Calculations on the step with initial state cyclo[C(CHC)CHCHCHCH]* and final state CHCHCHCHCCHC* on Ru (10-11) with harmonic transition-state theory on r2SCAN+rVV10//rev-vdW-DF2 (remark: the same calculation in rev-vdW-DF2 missed its lab check on barriers) yield a log10 k_f(200 °C) in s⁻¹ of 4.7, a log10 k_f(300 °C) in s⁻¹ of 6.1, a log10 k_f(400 °C) in s⁻¹ of 7.1 and a log10 k_r (s⁻¹) for the reverse reaction at 300 °C of 6.2.
With harmonic transition-state theory on rev-vdW-DF2, we obtain for the Mo(110) surface reaction step MoOF4(s) + AlH2(s) → MoOF3(s) + AlH2F(s), with (s) denoting an adsorbed surface species (remark: this method missed its lab check on barriers) a base-10 logarithm of the per-site forward rate constant in s⁻¹ at 200 °C and unit coverages of 9.4, a base-10 logarithm of the per-site forward rate constant in s⁻¹ at 300 °C and unit coverages of 9.9, a base-10 logarithm of the per-site forward rate constant in s⁻¹ at 400 °C and unit coverages of 10.3 and a base-10 logarithm of the per-site reverse rate constant in s⁻¹ at 300 °C and unit coverages of -2.5.
With harmonic transition-state theory on optB88-vdW//rev-vdW-DF2, we obtain for CH3CH2OH(ads) → CH3CHOH(ads) + H(ads) on the Rh(111) surface (remark: the same calculation in rev-vdW-DF2 missed its lab check on barriers) a log10 k_f(200 °C) in s⁻¹ of 6.4, a log10 k_f(300 °C) in s⁻¹ of 7.6, a log10 k_f(400 °C) in s⁻¹ of 8.4, a base-10 logarithm of the per-site reverse rate constant in s⁻¹ at 300 °C and unit coverages of 6.9 and a log10 of the reactive sticking coefficient at 300 °C of -2.0.
With harmonic transition-state theory on optB88-vdW//rev-vdW-DF2, we obtain for the reaction SiHCl3* → SiHCl2* + Cl* on Si-terminated NiSi2(111) (remark: the same calculation in rev-vdW-DF2 missed its lab check on barriers) a log10 k_f(200 °C) in s⁻¹ of 7.2, a log10 k_f(300 °C) in s⁻¹ of 8.1, a log10 k_f(400 °C) in s⁻¹ of 8.7, a base-10 logarithm of the per-site reverse rate constant in s⁻¹ at 300 °C and unit coverages of 0.3 and a log10 of the reactive sticking coefficient at 300 °C of -3.8.
Calculations on Me-amd loss from adsorbed Al(Me-amd)Cl2, giving AlCl2* + Me-amd*, on Al/Co-terminated CoAl(110) (Me-amd: N,N'-dimethylacetamidinate) with harmonic transition-state theory on r2SCAN+rVV10//rev-vdW-DF2 (remark: the same calculation in rev-vdW-DF2 missed its lab check on barriers; the slab's lower magnetic state isn't used) yield a log10 k_f(200 °C) in s⁻¹ of 9.7, a log10 k_f(300 °C) in s⁻¹ of 10.3, a log10 k_f(400 °C) in s⁻¹ of 10.7, a base-10 logarithm of the per-site reverse rate constant in s⁻¹ at 300 °C and unit coverages of 9.8 and a log10 of the reactive sticking coefficient at 300 °C of 0.0.
Calculations on the OH(a) → H(a) + O(a) dissociation step on the Al/Ir-terminated IrAl(110) facet with harmonic transition-state theory on optB88-vdW//rev-vdW-DF2 (remark: the same calculation in rev-vdW-DF2 missed its lab check on barriers) yield a log10 k_f(200 °C) in s⁻¹ of 5.0, a log10 k_f(300 °C) in s⁻¹ of 6.4, a log10 k_f(400 °C) in s⁻¹ of 7.4 and a base-10 logarithm of the per-site reverse rate constant in s⁻¹ at 300 °C and unit coverages of 1.4.
Calculations on the reaction CF* → C* + F* on Ir(111) with harmonic transition-state theory on RPBE//rev-vdW-DF2 yield a log10 k_f(200 °C) in s⁻¹ of -4.2, a log10 k_f(300 °C) in s⁻¹ of -1.2, a log10 k_f(400 °C) in s⁻¹ of 0.9 and a base-10 logarithm of the per-site reverse rate constant in s⁻¹ at 300 °C and unit coverages of 4.1.
Calculations on H–P bond cleavage in adsorbed PH, leaving H* and P*, on Mo3Si(110) with Si termination with harmonic transition-state theory on rev-vdW-DF2 (remark: this method missed its lab check on barriers) yield a log10 k_f(200 °C) in s⁻¹ of 11.7, a log10 k_f(300 °C) in s⁻¹ of 12.0, a log10 k_f(400 °C) in s⁻¹ of 12.2 and a base-10 logarithm of the per-site reverse rate constant in s⁻¹ at 300 °C and unit coverages of 11.0.
Calculations on dissociation of adsorbed SiBr3I into SiBr2I* and Br* on Si-terminated C54 TiSi2(111) with harmonic transition-state theory on r2SCAN+rVV10//rev-vdW-DF2 (remark: the same calculation in rev-vdW-DF2 missed its lab check on barriers) yield a log10 k_f(200 °C) in s⁻¹ of 8.1, a log10 k_f(300 °C) in s⁻¹ of 8.9, a log10 k_f(400 °C) in s⁻¹ of 9.4, a base-10 logarithm of the per-site reverse rate constant in s⁻¹ at 300 °C and unit coverages of -0.8 and a log10 of the reactive sticking coefficient at 300 °C of -4.2.
With harmonic transition-state theory on r2SCAN+rVV10//rev-vdW-DF2, we obtain for the reaction Me-amd* → CH3CNCH3* + CH3N* on Ru/Si-terminated CsCl-type RuSi(110) (Me-amd: N,N'-dimethylacetamidinate) (remark: the same calculation in rev-vdW-DF2 missed its lab check on barriers) a log10 k_f(200 °C) in s⁻¹ of -0.4, a log10 k_f(300 °C) in s⁻¹ of 1.8, a log10 k_f(400 °C) in s⁻¹ of 3.4 and a base-10 logarithm of the per-site reverse rate constant in s⁻¹ at 300 °C and unit coverages of 0.6.
Calculations on scission of CH3OH* into CH3O* and H* on the (011) face of IrSi terminated by Si (axes b < a < c) with harmonic transition-state theory on rev-vdW-DF2 (remark: this method missed its lab check on barriers) yield a log10 k_f(200 °C) in s⁻¹ of 12.0, a log10 k_f(300 °C) in s⁻¹ of 12.1, a log10 k_f(400 °C) in s⁻¹ of 12.2, a base-10 logarithm of the per-site reverse rate constant in s⁻¹ at 300 °C and unit coverages of 4.2 and a log10 of the reactive sticking coefficient at 300 °C of 0.0.
With harmonic transition-state theory on r2SCAN+rVV10//rev-vdW-DF2, we obtain for the elementary step CH2C* + O* → CHC* + OH* on W(110) (remark: the same calculation in rev-vdW-DF2 missed its lab check on barriers; a lower path, on which other bonds change too, may exist) a base-10 logarithm of the per-site forward rate constant in s⁻¹ at 200 °C and unit coverages of -3.1, a base-10 logarithm of the per-site forward rate constant in s⁻¹ at 300 °C and unit coverages of -0.3, a base-10 logarithm of the per-site forward rate constant in s⁻¹ at 400 °C and unit coverages of 1.7 and a base-10 logarithm of the per-site reverse rate constant in s⁻¹ at 300 °C and unit coverages of 0.8.
With harmonic transition-state theory on rev-vdW-DF2, we obtain for CH3CH(C)NCHCNCCH2(ads) → CH3CH(C)NCHCNCCH(ads) + H(ads) on the Ni(111) surface (remark: this method missed its lab check on barriers; close to its periodic image, so may depend on the cell's size) a log10 k_f(200 °C) in s⁻¹ of 7.6, a log10 k_f(300 °C) in s⁻¹ of 8.6, a log10 k_f(400 °C) in s⁻¹ of 9.3 and a base-10 logarithm of the per-site reverse rate constant in s⁻¹ at 300 °C and unit coverages of 6.7.
Calculations on SiH3SiH2SiH2* → SiH2SiH2* + SiH3* on Si-terminated tetragonal MoSi2(112) with harmonic transition-state theory on optB88-vdW//rev-vdW-DF2 (remark: the same calculation in rev-vdW-DF2 missed its lab check on barriers) yield a log10 k_f(200 °C) in s⁻¹ of 2.8, a log10 k_f(300 °C) in s⁻¹ of 4.4, a log10 k_f(400 °C) in s⁻¹ of 5.5 and a base-10 logarithm of the per-site reverse rate constant in s⁻¹ at 300 °C and unit coverages of -2.7.
Calculations on surface decomposition of CNH* to CN* + H* on the Al termination of Al3Ti(110) with harmonic transition-state theory on rev-vdW-DF2 (remark: this method missed its lab check on barriers) yield a log10 k_f(200 °C) in s⁻¹ of 3.5, a log10 k_f(300 °C) in s⁻¹ of 5.3, a log10 k_f(400 °C) in s⁻¹ of 6.5 and a base-10 logarithm of the per-site reverse rate constant in s⁻¹ at 300 °C and unit coverages of 3.3.
Calculations on scission of SiCl3CH2CHCH2* into SiCl2CH2CHCH2* and Cl* on the (011) face of PtSi terminated by Si (axes b < a < c) with harmonic transition-state theory on r2SCAN+rVV10//rev-vdW-DF2 (remark: the same calculation in rev-vdW-DF2 missed its lab check on barriers) yield a log10 k_f(200 °C) in s⁻¹ of 2.9, a log10 k_f(300 °C) in s⁻¹ of 4.7, a log10 k_f(400 °C) in s⁻¹ of 5.9, a base-10 logarithm of the per-site reverse rate constant in s⁻¹ at 300 °C and unit coverages of -5.7 and a log10 of the reactive sticking coefficient at 300 °C of 0.0.
With harmonic transition-state theory on r2SCAN+rVV10//rev-vdW-DF2, we obtain for bond scission in MoO(HCl)NCl2* to give MoONCl2* and HCl* on a β-Mo2N(001) slab terminated by Mo and N atoms (remark: the same calculation in rev-vdW-DF2 missed its lab check on barriers; the surface itself rearranges; only an estimate, as no saddle converged) a log10 k_f(200 °C) in s⁻¹ of -18.7, a log10 k_f(300 °C) in s⁻¹ of -13.1, a log10 k_f(400 °C) in s⁻¹ of -9.1 and a base-10 logarithm of the per-site reverse rate constant in s⁻¹ at 300 °C and unit coverages of -16.1.